With HSEsol, we obtain for As substituting for Ge in PtNi3GeSi3 in R3 (1 in 4) (remark: doubtful: the average over energy may be far from the value at the Fermi level itself, and can even change the other way) a density of states within about 0.4 eV of the Fermi level of 0.260 states/eV per atom.

With DFT-PBEsol, we obtain for Nb substituting for Hf in orthorhombic CoHfSi in Pnma (1 of 8 replaced) a density of states within about 0.4 eV of the Fermi level of 0.671 states/eV per atom.

With hybrid DFT (HSE06), we obtain for a neutral Ti-site vacancy (site 2 of 2) in orthorhombic IrO₈Ti₂W in Cmm2 (24-atom supercell) a density of states within about 0.4 eV of the Fermi level of 0.168 states/eV per atom.

Calculations on HfTaS2Te2 in P3m1 with DFT (LDA) yield a density of states within about 0.4 eV of the Fermi level of 0.438 states/eV per atom.

With EV93, we obtain for Pb substituting for Sn (8-fold site) in hexagonal Sn₄Zr₅ in P6₃/mcm (dopant: Pb, 6.25%) a density of states within about 0.4 eV of the Fermi level of 0.600 states/eV per atom.

With optB88-vdW, we obtain for N substituting for C (next to 3 V and 3 Zr) in monoclinic C₅V₂Zr₃ in C2/m (1 of 15 replaced) a density of states within about 0.4 eV of the Fermi level of 0.387 states/eV per atom.

Calculations on a neutral Cu-on-Y antisite in YCuAs2 in C2/m (32-atom cell) with DFT (r2SCAN) yield a density of states within about 0.4 eV of the Fermi level of 0.268 states/eV per atom.

With hybrid DFT (HSE06), we obtain for Al substituting for Pd in tetragonal PdTa in P4/nmm (1 of 16 replaced) a density of states within about 0.4 eV of the Fermi level of 0.456 states/eV per atom.

Calculations on Sr2RhAgN in P4/mmm with DFT (LDA) yield a density of states within about 0.4 eV of the Fermi level of 0.372 states/eV per atom, a shear modulus (Hill average) of 42.72 GPa, a Young's modulus (Hill average) of 110.2 GPa, an elastic constant C11 of 143.3 GPa, an elastic constant C12 of 25.23 GPa and an elastic constant C13 of 45.04 GPa.

With DFT (r2SCAN), we obtain for neutral interstitial O in orthorhombic CSi₃ in Cmcm (32-atom supercell) a density of states within about 0.4 eV of the Fermi level of 0.078 states/eV per atom.

With DFT-PBEsol, we obtain for orthorhombic C₃Si₂Ta in Cmc2₁ a density of states within about 0.4 eV of the Fermi level of 0.264 states/eV per atom, a shear modulus (Hill average) of 101.6 GPa, a Young's modulus (Hill average) of 263.6 GPa, a Poisson's ratio (Hill average) of 0.297, a longitudinal speed of sound in a polycrystal of 7.235 km/s and a transverse speed of sound in a polycrystal of 3.885 km/s.

Calculations on orthorhombic In₄IrPtSc₂ in Amm2 with DFT (LDA) yield a density of states within about 0.4 eV of the Fermi level of 0.470 states/eV per atom.

Calculations on a neutral Ti-site vacancy in rhombohedral C₅Hf₂NbTi₂ in R-3m (40-atom supercell) with MS-B86bl yield a density of states within about 0.4 eV of the Fermi level of 0.238 states/eV per atom.

With DFT (r2SCAN), we obtain for monoclinic Ca₃Ga₉Zn₂ in C2/m a density of states within about 0.4 eV of the Fermi level of 0.312 states/eV per atom.

With SCAN+rVV10, we obtain for orthorhombic Mo₂Nb₃TaW₆ in Immm a density of states within about 0.4 eV of the Fermi level of 0.446 states/eV per atom and an energy of mixing from NbW2Mo and NbW2Ta in the Immm structure of -7.102 meV/atom.

Calculations on In substituting for Al (site 1 of 3) in monoclinic Al₅Ti in C2/m (1 of 30 replaced) with r2SCAN+SOC yield a density of states within about 0.4 eV of the Fermi level of 0.590 states/eV per atom.